According to r2SCAN, the (110) rock-salt MgTe surface (slab thickness = 4.2 Å) has an electron affinity of 3.19 eV. According to PBE, the (10-10) BaCP₂ surface (space group R-3m) (slab thickness = 6.0 Å) has an electron affinity of 3.16 eV. At the PBEsol level, the (010) GaAl₂Bi₃ surface (space group Imm2) (slab thickness = 13.5 Å) shows an electron affinity of 4.15 eV. According to PBEsol, the (100) surface of HfTiO4 (space group C2/m) (10.0 Å film) has an electron affinity of 4.06 eV. According to PBE, the (11-20) surface of InGaN2 (space group R3m) (10.1 Å film) has an electron affinity of 4.40 eV. According to rVV10, a sheet of 3R-GaSe (thickness of 3 layers) has an electron affinity of 4.62 eV. As measured, GaSe (phase not stated) has an electron affinity of 3.35 eV. According to SCAN, the (100) surface of BaBiO2Br (space group I4mm) (8.1 Å film) has an electron affinity of 2.77 eV. According to HSE06@PBE, a (110) film of MgSiN₂ (around 10 Å in thickness, indices relative to the ordered structure's axes, outermost Mg exchanged for Ge) has an electron affinity of 2.87 eV.